Calculated properties

| Compound | Symmetry | Case | Method | Electron work function [eV] | expt. |
|---|---|---|---|---|---|
| AlRu$_2$Th$_2$ | Immm | (013)-oriented surface | r²SCAN | 3.3 | - |
| PtK | Cmcm | (100)-oriented surface | GGA-PBE | 3.0 | - |
| YCaSi$_2$ | Pmn2$_1$ | (110)-oriented surface | r²SCAN | 3.4 | - |
| AlTlPd$_2$K | I4/mmm | (001)-oriented surface | r²SCAN+rVV10 | 2.1 | - |
| LaCuSi | P63/mmc | (0001) surface | r²SCAN | 1.8 | - |
| Nb$_3$TiLa | P4/nmm | (001)-oriented surface | GGA-PBE | 2.8 | - |
| W | Im-3m | (211) surface | GGA-PBE | 4.3 | work function 4.5 eV ((211) face, photoelectric) |
| Mo$_2$Zr Laves phase | - | (111)-oriented surface | GGA-PBE | 3.2 | - |